Simulation summary

* CrYTeO6 [P-31c, No. 163]: r2SCAN+U shifted to the HSE06 gap onset of direct absorption at 1 per μm 4.81 eV, calculated onset above band gap 0.29 eV, onset of direct absorption at 10 per μm 4.98 eV, direct absorption at 589 nm 0.00 per μm, efficiency of an ideal solar cell 0.5 μm thick by direct absorption 0.0 %
* Pd6Zn2Si [P-62m]: r2SCAN electrons per atom (filled shells, Pd 4d) 9.4, band centre from the Fermi level (filled shells, Pd 4d) -2.97 eV, electrons per atom (filled shells, Zn 3d) 10, band centre from the Fermi level (filled shells, Zn 3d) -7.10 eV, electrons per atom (filled shells, Si 3p) 2.6, band centre from the Fermi level (filled shells, Si 3p) -4.89 eV
* V2Sc2MgO8 [C2, No. 5]: r2SCAN+U shifted to the HSE06 gap refractive index at long wavelengths 1.98, electronic permittivity 3.92, refractive index at 589 nm 2.04, birefringence at long wavelengths 0.114, birefringence at 589 nm 0.123, Abbe number 19
* CuNiMn2Sb2 [R3m, No. 160]: r2SCAN unscreened plasma energy of free electrons 4.70 eV, lowest plasmon 15.20 eV, sunlight absorbed by an opaque piece 52 %, daylight through a 10 nm film 30 %, width of hyperbolic range 0.00 eV, mean interband ε2 from 800 to 2500 nm 9.8